Compound & Space group & Case & Method & Remark & DOS near E_F (about ±0.4 eV) [states/eV per atom] \\
\hline
Mo1 Se4 Ta1 & P-6m2 & substitutional vanadium on the Mo site, -0.75% biaxial strain in the (0001) plane, 1/4 doping & DFT-LDA & doubtful & 0.516 \\
HfTi3Si8 & C2 & Al substituting for Si (next to 2 Hf, 6 Si and 4 Ti), 1 in 24 & GGA-PBEsol & - & 0.270 \\
W3GeSi5 & Cm & - & GGA-PBE & - & 0.153 \\
Al1 As1 Ga1 N1 & P3m1 & Ga_Al^{0} center, 36 atoms per supercell & r2SCAN+D3(BJ) & doubtful & 0.093 \\